Calculated properties

Calculations on the reaction Ge-H* + ZrCp(NMe2)3 → Ge-Zr(C5H5)(NMe2)2* + HNMe2 (ligand exchange on a hydrogen-ended surface) on Ge(100)-2×1 with both atoms of every dimer capped by a single H (slab model with a 1.28 nm² lateral cell) with ωB97M-V//r²SCAN+rVV10 (remark: not checked against measurements) yield a reactant adsorption energy (negative if bound) of -0.80 eV, an energy of the separated products relative to the separated reactants of -0.74 eV, an E(adsorbed products) − E(separated reactants), before desorption of -1.35 eV and a ΔE_des of the gaseous product of 0.61 eV.

Calculations on gaseous BMe2(NiPr2) (name: (diisopropylamino)dimethylborane) with binary-encounter-Bethe (BEB) theory on Hartree-Fock orbitals with an ωB97M-V threshold (remark: not checked against measurements) yield a σ_ion (total, electron impact, 10 eV) of 0.218 Å², a σ_ion (total, electron impact, 12 eV) of 0.582 Å², a σ_ion (total, electron impact, 15 eV) of 2.28 Å², a σ_ion (total, electron impact, 20 eV) of 7.90 Å², a σ_ion (total, electron impact, 30 eV) of 16.4 Å² and a σ_ion (total, electron impact, 50 eV) of 23.7 Å².

With r²SCAN+rVV10, we obtain for a surface Rh atom (bonded to 9 Rh, and to S of the adsorbate; 0.1 Å above the adsorbate-free surface's top heavy atom; one of 2 alike) beside reacted MeSH (split into CH3S (on Rh) and H (on Rh)) on bare (111)-oriented rhodium surface (adsorbed at a surface density of 1.01 × 10¹⁴ per cm²) (remark: other products may be lower) a shortest Rh–Rh bond of 2.62 Å, a maximum bond distance r_max(Rh–Rh) of 2.82 Å and a bond length between surface Rh and adsorbate S of 2.22 Å.

With DFT-r2SCAN, we obtain for a Zn atom (bonded to 5 O at 2.01 to 2.22 Å) in amorphous In-Zn oxide (In:Zn = 1:2) (defect-free, quenched sample 5) (remark: such values missed their lab check; a learned potential made the glass) a zinc-67 quadrupolar coupling C_Q of 24.3 MHz and a ηQ of 0.21.

With LC-ωPBE-D3(BJ)/SMD//B3LYP-D4, we obtain for the aqueous reaction Si(CH3)2(OSiH3)(CH2CH3) + HF → SiF(CH3)2(CH2CH3) + SiH3(OH) (undissociated molecules at 1 mol/L in pure water, no explicit solvent) (remark: checked against only a few measurements; the continuum hydrates HF too weakly) a ΔG at 25 °C of -31.9 kJ/mol.

With DFT-r2SCAN, we obtain for oxygen interstitial (O_i) in a-In-Ga-Zn-O with In:Ga:Zn = 3:1:1 (site hosting a peroxo group at defect charge 0, one O having Zn and In neighbors at 1.99 and 2.18 Å respectively, its partner three In at 2.15, 2.24 and 2.64 Å) (remark: a learned potential made the glass; not checked against measurements, and a related check on crystals missed; a single hole may be bound too weakly; one site in one model; includes a lasting rearrangement of the glass) an Ec − ε(-1/-2) of 0.78 eV and an ε(-1/-2) − Ev of 0.35 eV.

Calculations on Mo3Si (trimolybdenum silicide) (Pm-3n) (Cr3Si structure, under uniaxial tensile stress along [100]) with DFT-r2SCAN (remark: not checked against measurements; approximate; only a few wavevectors were tested) yield a Cauchy stress at the first lattice instability (soft-phonon type) of 37.2 GPa and a critical engineering tensile strain εc for the first lattice instability of 17.9 %.

Calculations on Mo impurity at the fcc Ir Σ9 (114)[1-10] symmetric tilt GB (on Ir sites, solute coverage 0.8 atoms/nm²) with DFT-r2SCAN (remark: a lower structure may exist) yield a nearest-neighbour Mo–Ir spacing (minimum) of 2.65 Å, a Bader charge of the Mo solute of 1.23 e and a Δδn (normal expansion, relative to clean GB) of 0.00 Å.

With LDA + Kubo-Greenwood on PBEsol geometries, we obtain for randomly placed Nb atoms on Ru sites in Ru (P63/mmc) (3.1 per 100 lattice sites, atoms at rest, averaged over directions) a residual (zero-temperature) resistivity of 7.5 μΩ-cm and a specific residual resistivity of the defects ρ0/c of 2.4 μΩ cm per % of sites.

Calculations on polar orthorhombic (Pca21) HfO2 with Gd on 6.25% of the cation sites and compensating vacancies on 1.56% of the O sites ((111) film with εxx = εyy = +3% in the film plane, one Hf30Gd2O63 SQS supercell, all polar units switched together via the tetragonal phase) with DFT-PBEsol (remark: not checked against measurements; the tetragonal structure is no minimum here, so the path may pass by others) yield an energy barrier to polarisation reversal, ΔEb of 31.4 meV per formula unit, a relative energy of the reversed state (initial state = 0, dopants not redistributed) of 14.9 meV per formula unit and a spontaneous polarization Ps (half the switched charge along c) of 39.0 μC/cm2.

Calculations on an O atom (bonded to 2 In and 1 Ga at 1.87 to 2.51 Å) in amorphous In-Ga-Zn oxide (In:Ga:Zn = 10:1:1) (defect-free, quenched sample 6) with HSE06 on r²SCAN geometries (remark: such values missed their lab check; a learned potential made the glass) yield a C_Q(¹⁷O) of 4.44 MHz.

Calculations on PtSi thermal ALD (PtCl2(CO)2 → Si2Cl6 → H2 pulse sequence) on PtSi(011) (Si-terminated, b < a < c) (doses: 10 Pa for 2 s then 100 Pa for 10 s then 100 Pa for 10 s, with 5 s purges) with a mean-field microkinetic model on rev-vdW-DF2 (worse than guessing on published processes) (remark: this model missed its lab check; growth from the precursor alone may be false; the model has no sink for the precursor's carbon, so any that stays limits growth; some by-products' volatility is assumed; saturation is unsure, as dense layers rebuild the surface; no growth of PtSi; that may be false, as this functional puts deposition too far uphill) yield a net Pt growth per cycle at 100 °C of 0.00 atoms/nm² and a net Si growth per cycle at 100 °C of 0.00 atoms/nm².

Calculations on the band of the torsion of OH bonded to Si (one mode per cell) at the reacting site after the step O-SiMe3* + ZrCp(NMe2)3 → O-Zr(C5H5)(NMe2)2* + SiMe3(NMe2) (earlier: SiMe3(NMe2) binds at O-H and loses NMe2 as HNMe2) on α-cristobalite SiO2(101) surface with 4.9 single silanol groups per nm² (computational cell 1.6 nm² in area) with r²SCAN+rVV10 (remark: not checked against measurements; the product may have lower forms) yield an IR intensity per cell with the field normal to the surface of 0.1 km/mol.

With transition-state theory on PBEsol, we obtain for one adsorbed Ga atom on an Pd(100) substrate (remark: the same calculation in r2SCAN+rVV10 missed its lab check on barriers) an adatom hop rate per path along the easy diffusion direction at 25 °C of 0.00028 s⁻¹, an adatom hop rate per path along the easy diffusion direction at 100 °C of 0.53 s⁻¹, an adatom hop rate per path along the easy diffusion direction at 250 °C of 2900 s⁻¹ and an adatom hop rate per path along the easy diffusion direction at 400 °C of 340000 s⁻¹.

Calculations on the etch step (*Si)(*SiH)2Si• + Cl2(g) → (*Si)(*SiH)2SiCl + Cl(g) (the dangling bond taking Cl from Cl2) on (110)-oriented silicon in which every top surface atom carries one H atom (simulation box with 1.25 nm² in-plane area) with r²SCAN+rVV10 (remark: not checked against measurements; other bonds change too) yield an E_des of the gaseous product of 1.72 eV.

With r²SCAN molecular dynamics, we obtain for the As primary knock-on atom (PKA) in ordered In0.5Ga0.5As (CuAu-ordered ZB, knock-on atom with 2 Ga and 2 In neighbours, 144-atom box at 0 K, recoil direction [0.53 -1 -0.79], 57° off the nearest bond, undeflected path passing 1.5 Å from the In atom 4.7 Å ahead, single 11.9 eV recoil run) a Ga–In distance of closest approach in the simulation cell of 2.61 Å and an In–In distance of closest approach in the simulation cell of 3.18 Å.

Calculations on the reaction SiF3N(CH3)2* → SiF2N(CH3)2* + F* on Co/Si-terminated CoSi2(110) with harmonic transition-state theory on RPBE//rev-vdW-DF2 (remark: the saddle is mainly another motion than the bond's breaking; the reactant is unbound in this method, so this means little) yield a log10 of the forward rate constant in s⁻¹ at 200 °C of 3.9, a log10 of the forward rate constant in s⁻¹ at 300 °C of 5.3 and a log10 of the forward rate constant in s⁻¹ at 400 °C of 6.3.

Calculations on aqueous [VO(H3SiO4)(H2O)4]⁺ (distorted octahedral, doublet, ligand bound by 1 O, protonated at O ×3; ligand, in any protonation state: silicate) with ωB97M-V/SMD//B3LYP-D4 with no outer waters yield a Wiberg bond order of the V–O bond to the ligand of 0.60, a V–O(oxo) WBI of 2.08, a lowest V–H2O bond order (Wiberg) of 0.16 and a V–H₂O Wiberg bond order (highest value) of 0.34.

With BEEF-vdW on rev-vdW-DF2 geometries, we obtain for an ordered monolayer of the carboxylic acid C5H10O2 (R-COOH → RCOO* + ½ H2, R = butyl) on bare (111)-oriented platinum surface (coverage 5 molecules nm⁻², 1 per surface cell) (remark: this kind of calculation missed its lab check; such changes were mostly too negative) a change in work function after coating (Δφ) of -2.03 eV.

With r²SCAN+rVV10//rev-vdW-DF2, we obtain for the reaction SiClI2* → SiI2* + Cl* on Mo/Si-terminated tetragonal MoSi2(110) (remark: not checked against measurements) a ΔEr (each adsorbed species calculated separately) of 0.12 eV.

Calculations on magnesium on a cadmium site at an I2-type (0001) stacking fault in CdSe (cadmium selenide) (P63mc) (defect charge of 0) with PBEsol on rescaled r²SCAN geometries (VASP) (remark: not checked against measurements) yield an E_seg at the site nearest the fault plane, negative for binding of 0.009 eV and an E_seg at the most stable site near the fault, negative for binding of 0.003 eV.

With RPBE on rescaled rev-vdW-DF2 geometries, we obtain for N-terminated ε-TaN(10-11) with Mg in place of one N atom in the top plane (Mg shifts off the site during geometry optimization) (remark: the same calculation in rev-vdW-DF2 missed its lab check on pure metals; reference state: metastable, as a structure with a displaced host atom lies over 1 eV lower) an E_seg (vs. equivalent site 4.8 Å deep, negative when this site is preferred) of -7.67 eV.

Calculations on hafnium substituting for indium near the interface of amorphous HfO2 on amorphous In2O3 (3.0 Å from interface 1 in a-In2O3, coordinated by 6 O) with DFT-r2SCAN (remark: one site in one model; includes a wider rearrangement of the stack; involves a charge at which the stack's own anions bond to each other; not converged with the cell's size) yield an effective correlation energy U for defect charge q = +2 of -0.88 eV.

With DFT-r2SCAN, we obtain for a sulfur interstitial defect (S_{i}) in WC (tungsten carbide) (P-6m2) (alternative low-energy site, S kicks out a host C atom and occupies its site, coordinated by 6 W and 9 C, 0.05 Å from the nearest ideal C position, with host C displaced off-lattice) (remark: not checked against measurements) a ZPE-uncorrected site energy measured from the r2SCAN-preferred sulfur site (coordination of 6 W and 9 C, host carbon displaced off the lattice sites) of 0.14 eV.